Simulation summary

hybrid DFT (HSE06) predicts that C on As's site with added H near the interface of Al2O3 on As-terminated In0.5Ga0.5As(001) (interface 1 (Al2O3 on the upper As-terminated In0.5Ga0.5As(001) face), 3.8 Å into the In0.5Ga0.5As) (remark: one site in one model; shallow levels aren't counted) has a charge state with the lowest formation energy at every Fermi level in the In0.5Ga0.5As gap of 0.00 e.
hybrid DFT (HSE06) predicts that an As vacancy near the interface of pseudomorphic In0.5Al0.5As on In0.5Ga0.5As(001) (9.5 Å into the In0.5Ga0.5As from interface 2, at a site bonded to 2 Ga + 2 In) (remark: one site in one model; shallow levels aren't counted) has a charge state with the lowest formation energy at every Fermi level in the In0.5Ga0.5As gap of 1 e.
DFT (r2SCAN) gives In_P defect close to the pseudomorphic In0.5Ga0.5As-on-InP(001) interface (d = 8.1 Å from interface 1 into InP, NN: 4 In) (remark: one site in one model; shallow levels aren't counted) a charge state with the lowest formation energy at every Fermi level in the In0.5Ga0.5As gap of 0.00 e.